AlN(0001) with 0.75 ML NH2 and 0.25 ML NH3 on top Al sites, recoil ejection of Al(NH2) from the surface, simulated at 0 K in a 1.00 nm² cell, one trajectory: Al(NH2) (3 Al-N bonds to the surface, Al 2.42 Å below the highest atom) kicked as a whole along the outward normal with 13.92 eV, the departing fragment being the kicked atoms plus any ligands held on them, less any that have broken away
functional: r2SCAN molecular dynamics
remark: may be off, as the trajectory didn't conserve energy well
magnetic moment within the departing fragment's atomic spheres (at 104.88 fs): 0.23 μB
magnetic moment within the departing fragment's atomic spheres (at 158.88 fs): 0.23 μB
magnetic moment within the departing fragment's atomic spheres (at 205.38 fs): 0.23 μB
magnetic moment within the departing fragment's atomic spheres (at 238.38 fs): 0.27 μB
magnetic moment within the departing fragment's atomic spheres (at 278.69 fs): 0.24 μB
magnetic moment within the departing fragment's atomic spheres (at 327.78 fs): 0.27 μB

rearranged form of amorphous HfO2 with F, then modified (O replaced by 2 F: 3.3 per nm²), recoil ejection of HfF from the surface, kick along the outward normal to the group HfF as a whole, which has 1 Hf-O and 5 Hf-F bonds to the surface and whose Hf lies 2.21 Å below the highest atom, 1.19 nm² cell at 0 K, one trajectory after a recoil of 15.31 eV, the departing fragment being the kicked atoms with any ligands that hung on them, less any that have broken away
functional: r2SCAN molecular dynamics
remark: may be off, as the trajectory didn't conserve energy well; a learned potential made the glass
magnetic moment within the departing fragment's atomic spheres (at 140.55 fs): 0.00 μB
magnetic moment within the departing fragment's atomic spheres (at 164.54 fs): 0.00 μB
magnetic moment within the departing fragment's atomic spheres (at 188.53 fs): 0.00 μB
magnetic moment within the departing fragment's atomic spheres (at 209.53 fs): 0.00 μB
magnetic moment within the departing fragment's atomic spheres (at 236.53 fs): 0.00 μB

reconstructed amorphous InGaZnO4 with OH, plus 5.2 HF per nm², recoil ejection of ZnF from the surface, 10.98 eV recoil along the outward surface normal applied to ZnF as a unit, bridging ligands included, 3 Zn-O, 1 Zn-F and 1 F-Zn surface bonds, Zn 3.80 Å beneath the topmost atom, 1.16 nm² supercell, T = 0 K, single MD trajectory, fragment taken as the kicked atoms with any ligands carried along, less any that detached
functional: r2SCAN molecular dynamics
remark: may be off, as the trajectory didn't conserve energy well; a learned potential made the glass
magnetic moment within the departing fragment's atomic spheres (at 101.79 fs): 0.00 μB
magnetic moment within the departing fragment's atomic spheres (at 124.11 fs): 0.00 μB
magnetic moment within the departing fragment's atomic spheres (at 148.11 fs): 0.00 μB
magnetic moment within the departing fragment's atomic spheres (at 179.61 fs): 0.00 μB
magnetic moment within the departing fragment's atomic spheres (at 212.39 fs): 0.00 μB
magnetic moment within the departing fragment's atomic spheres (at 263.39 fs): 0.00 μB

hydrogen-terminated silicon (100)-(2×1) with singly capped dimer atoms and 0.8 × 10¹⁴ cm⁻² of bromine in place of hydrogen, recoil ejection of SiBr from the surface, kick along the outward normal to the group SiBr as a whole, which has 3 Si-Si bonds to the surface and whose Si lies 2.08 Å below the highest atom, 1.18 nm² cell at 0 K, one trajectory after a recoil of 19.06 eV, the departing fragment being the kicked atoms with any ligands that hung on them, less any that have broken away
functional: r2SCAN molecular dynamics
magnetic moment within the departing fragment's atomic spheres (at 9.02 fs): 0.00 μB
magnetic moment within the departing fragment's atomic spheres (at 18.4 fs): 0.00 μB
magnetic moment within the departing fragment's atomic spheres (at 28.01 fs): 0.00 μB
magnetic moment within the departing fragment's atomic spheres (at 37.96 fs): 0.36 μB
magnetic moment within the departing fragment's atomic spheres (at 50 fs): 0.00 μB
magnetic moment within the departing fragment's atomic spheres (at 60.77 fs): 0.00 μB